DFT results

We ran PBE+D3(BJ) on CuTe2Cl (P21/c) and found that its effective mass of electrons is 0.59 m_0.
We ran DFT-r2SCAN on a sheet of HfZrS2TeSe (remark: doubtful: it includes the strain energy of another functional's geometry) and found that its enthalpy of formation is -1.52 eV/atom.
We ran DFT-PBEsol on a (11-20) film of CoCu intermetallic (t ≈ 7 Å, outermost Co atoms replaced with Ru) (remark: doubtful) and found that its electronic density of states near the Fermi level (within about 0.2 eV) is 0.991 states/eV per atom.
We ran r2SCAN+D3(BJ) on a sheet of indium sulfide (InS) and found that its VBM depth below vacuum is 6.63 eV.
When the Cu2ScN2I(100) surface (#119) (d_slab = 4.0 Å) is calculated with DFT-PBE, the mean nearest-neighbour distance is 2.063 Å, the extent of the slab's atomic coordinates along the surface normal is 7.840 Å and the separation of the closest pair of atoms is 1.801 Å.
We ran DFT (LDA) on Ta2Nb3Mo intermetallic (#164) and found that its calculated Eg is 0.00 eV.
We ran PET-OMAD-S (machine-learned potential) on the β-Ge3N4(0001) surface (#176) (d_slab = 6.2 Å) and found that its surface energy is 2.03 J m⁻².
When TiTaAl4 (Amm2) is calculated with DFT-PBE, the lattice parameter a is 4.002 Å, the b is 3.928 Å and the lattice constant c is 12.26 Å.
When the P_As^0 defect in Ga2AlP2As (#156) (24-atom cell, μi = μi(pure element)) is calculated with MACE-MPA-0 (machine-learned potential), the formation energy E_f is -0.27 eV.
When the alpha-SnS(010) surface (#62) (d_slab = 6.0 Å) is calculated with PET-OMAD-S (machine-learned potential), the surface energy is 0.54 J m⁻².
When a sheet of Bi2Sb2SeTe5 (Pm) (2 layers) is calculated with HSE06@PBE (remark: doubtful), the electron affinity χ is 4.14 eV.
When the MnSeO3(100) surface (#62) (d_slab = 12.0 Å) is calculated with PET-OMat-S (machine-learned potential) (remark: not the ground state), the surface energy is 0.48 J m⁻².
When a (110) slab of sodium mercury oxide (Na2HgO2) (#139) (d_slab = 4.9 Å) is calculated with vdW-DF-cx, the electron affinity χ is 2.42 eV.
We ran DFT-PBE on Ge-I and found that its lattice parameter a is 5.761 Å, its crystallographic density Dx is 5.045 g/cm^3, its mean nearest-neighbour distance is 2.495 Å and its mean Ge–neighbor distance (4 nearest neighbors) is 2.495 Å. As measured, it has a = 5.65 Å (single crystal, 300 K) and a density of 5.32 g/cm³ (fcc, 293 K).
We ran DFT-PBE on 1T-NiTe2 (P-3m1) and found that its enthalpy of formation is -0.22 eV/atom. In the lab, NiTe2 (P-3m1) shows a formation enthalpy of -21 kcal/mol (298 K).
When a (100) slab of gallium aluminum antimonide (GaAl4Sb5) (#44) (d_slab = 8.7 Å) is calculated with DFT-r2SCAN (remark: doubtful: it includes the strain energy of another functional's geometry), the surface energy is 0.64 J m⁻².